Simulation summary

1. Y4Te5Se3 (space group Fmm2): GGA-PBEsol volume 25.7 Å³/atom
2. Pd2AgSn (space group P4/mmm): WC (remark: doubtful: it includes the strain energy of another functional's geometry) formation energy -0.32 eV/atom
3. Ba4Pt4Zn3Cd (space group Imm2): BEEF-vdW volume 28.0 Å³/atom
4. V-In-Ga compound V10InGa (space group C2/m, no. 12): MACE-MPA-0 (machine-learned potential) formation energy 0.00 eV/atom